Calculated properties

Calculations on a vacancy of Hf in monoclinic HfO2 (P21/c) (net spin 1 μB at charge -1 and 0 μB at charge -2, in a metastable form at charge -2) with HSE06 + one-dimensional multiphonon theory (remark: one charge is never the lowest (negative U); one vibration describes it poorly; depends on where the coupling is taken; such values missed their lab check badly, and real capture can be far faster) yield a direct non-radiative multiphonon capture cross-section for electrons at 300 K, defect initially in charge state -1 of 1.3e-20 cm², a direct non-radiative multiphonon capture cross-section for electrons at 150 K, defect initially in charge state -1 of 3.5e-22 cm², a direct non-radiative multiphonon capture cross-section for electrons at 450 K, defect initially in charge state -1 of 1.5e-19 cm², an electron capture coefficient C_n at 300 K by direct multiphonon capture, initial charge state -1 of 1.2e-13 cm³/s and an E_σ for electron capture near 300 K, initial charge state q = -1 of 0.15 eV.